{"compound": "HfSSe", "space_group": "P3m1, trigonal", "system": "freestanding sheet, 2 monolayers", "method": "PBE", "hole eff. mass (directional harmonic avg.) [m₀]": 0.209}
{"compound": "ordered Mg0.25Cd0.75O", "space_group": "Pm, monoclinic", "method": "r2SCAN", "hole eff. mass (directional harmonic avg.) [m₀]": 0.504}
{"compound": "MoSeTe", "space_group": "P63mc, hexagonal", "method": "PBE+D3(BJ)", "hole eff. mass (directional harmonic avg.) [m₀]": 1.083, "G_VRH [GPa]": 41.35, "aggregate Young's modulus Y (VRH) [GPa]": 98.63, "stiffness matrix element C11 [GPa]": 159.2, "stiffness matrix element C12 [GPa]": 34.48}
{"compound": "In4Ga2Se3S3", "space_group": "Cm, monoclinic", "method": "r2SCAN+D3(BJ)", "hole eff. mass (directional harmonic avg.) [m₀]": 0.395}
{"compound": "ordered Na0.5Li0.5Ag4Cl5", "space_group": "P-1, triclinic", "method": "PBE+D4", "remark": "doubtful", "hole eff. mass (directional harmonic avg.) [m₀]": 1.254}
{"compound": "Ti2N2O", "space_group": "Cmc21, orthorhombic", "method": "LDA", "remark": "doubtful", "hole eff. mass (directional harmonic avg.) [m₀]": 1.860}
{"compound": "Sn3SiC4", "space_group": "P-43m", "method": "LAK", "hole eff. mass (directional harmonic avg.) [m₀]": 0.539, "mixing enthalpy with respect to F-43m SnC and F-43m SiC [meV atom⁻¹]": 88.37}
{"compound": "NaLaZnCd3P4", "space_group": "Pm, monoclinic", "method": "PBEsol", "hole eff. mass (directional harmonic avg.) [m₀]": 0.241, "mixing enthalpy with respect to P2/m NaLaCd4P4 and P2/m NaLaZn4P4 [meV atom⁻¹]": 13.54}
{"compound": "In2GaSc3N6", "space_group": "P31m", "method": "rVV10", "hole eff. mass (directional harmonic avg.) [m₀]": 1.477}
{"compound": "PbSn4SeTe4", "space_group": "I4mm, tetragonal", "method": "PBE", "remark": "doubtful: the gap is so narrow that the bands may be inverted", "hole eff. mass (directional harmonic avg.) [m₀]": 0.102}
{"compound": "delta-gallium monoselenide", "space_group": "P63mc, hexagonal", "system": "freestanding sheet, 3 monolayers", "method": "GLLB-SC", "hole eff. mass (directional harmonic avg.) [m₀]": 3.634}
{"compound": "α-As2Te3", "space_group": "C2/m", "experiment": "hole mass = 0.5 m_e", "method": "PBE+D3(BJ)", "hole eff. mass (directional harmonic avg.) [m₀]": 0.152}
{"compound": "Al5InP6", "space_group": "P31m, trigonal", "method": "PBE+D3", "hole eff. mass (directional harmonic avg.) [m₀]": 0.405}
{"compound": "ordered CdTe0.75Se0.125S0.125", "space_group": "F-43m, cubic", "method": "PBEsol", "hole eff. mass (directional harmonic avg.) [m₀]": 0.133, "mixing enthalpy with respect to P-43m Cd4Te3Se and P-43m Cd4Te3S [meV atom⁻¹]": 0.706}
{"compound": "WSSe", "space_group": "Cm, monoclinic", "system": "freestanding sheet, layer count 1", "method": "LDA", "hole eff. mass (directional harmonic avg.) [m₀]": 0.371}
{"compound": "ZnSiO3", "space_group": "C2/m", "method": "PBE", "remark": "doubtful", "hole eff. mass (directional harmonic avg.) [m₀]": 1.139}
{"compound": "BiSbSn2O7", "space_group": "Imma, orthorhombic", "method": "LAK", "hole eff. mass (directional harmonic avg.) [m₀]": 2.210}
{"compound": "ScAl2InO6", "space_group": "R3", "method": "PBEsol", "remark": "doubtful", "hole eff. mass (directional harmonic avg.) [m₀]": 1.705}
{"compound": "ordered Si0.5Ge1.5N2O", "space_group": "P1, triclinic", "method": "PBE+D3(BJ)", "remark": "doubtful", "hole eff. mass (directional harmonic avg.) [m₀]": 2.696}
{"compound": "YGaAl2O6", "space_group": "R3, rhombohedral", "method": "PBE", "hole eff. mass (directional harmonic avg.) [m₀]": 2.109, "G_VRH [GPa]": 81.43, "aggregate Young's modulus Y (VRH) [GPa]": 211.6, "max. Γ phonon freq. (computed cell) [cm^-1]": 683.4, "mixing enthalpy with respect to R32 GaAlO3 and R32 YAlO3 [meV atom⁻¹]": -13.74, "Poisson's ratio (Hill)": 0.299}
{"compound": "NaGaF4", "space_group": "Cmcm, orthorhombic", "method": "r2SCAN", "remark": "doubtful", "hole eff. mass (directional harmonic avg.) [m₀]": 3.011}
{"compound": "In2SiGeO7", "space_group": "Cm, monoclinic", "method": "LDA", "remark": "doubtful", "hole eff. mass (directional harmonic avg.) [m₀]": 2.109}
{"compound": "ordered HfGe0.5Si0.5O4", "space_group": "C2/m, monoclinic", "method": "PBE", "hole eff. mass (directional harmonic avg.) [m₀]": 1.779}
{"compound": "boron nitride", "space_group": "P-6m2, hexagonal", "method": "r2SCAN+rVV10", "remark": "doubtful", "hole eff. mass (directional harmonic avg.) [m₀]": 0.945}
{"compound": "ScBiSb2Te6", "space_group": "Cm", "method": "rVV10", "remark": "doubtful", "hole eff. mass (directional harmonic avg.) [m₀]": 0.693}
{"compound": "GaAl2P2As", "space_group": "Cm, monoclinic", "method": "PBEsol", "hole eff. mass (directional harmonic avg.) [m₀]": 0.260, "G_VRH [GPa]": 45.38, "aggregate Young's modulus Y (VRH) [GPa]": 114.7, "Poisson's ratio (Hill)": 0.264, "empirical-model Hv [GPa]": 6.853, "longitudinal wave velocity of the polycrystalline aggregate [km/s]": 6.438}
{"compound": "magnesium metasilicate", "space_group": "C2/m, monoclinic", "method": "LDA", "remark": "doubtful", "hole eff. mass (directional harmonic avg.) [m₀]": 7.482}
{"compound": "Sn2S3Se", "space_group": "Cm", "system": "sheet, 1 layer", "method": "LDA", "hole eff. mass (directional harmonic avg.) [m₀]": 0.442}
{"compound": "Cd2Zn3S4Se", "space_group": "R3m", "method": "LDA", "hole eff. mass (directional harmonic avg.) [m₀]": 0.315}
{"compound": "MgZnCd4O6", "space_group": "Cm, monoclinic", "method": "AM05+U", "hole eff. mass (directional harmonic avg.) [m₀]": 0.320}
{"compound": "ordered WS0.5Se1.5", "space_group": "Pmc21, orthorhombic", "system": "freestanding sheet, 2 monolayers", "method": "PBE+D3(BJ)", "hole eff. mass (directional harmonic avg.) [m₀]": 1.085}
{"compound": "ordered Mg0.2Cd0.8Se", "space_group": "I-4m2, tetragonal", "method": "PBE+D3(BJ)", "hole eff. mass (directional harmonic avg.) [m₀]": 0.258}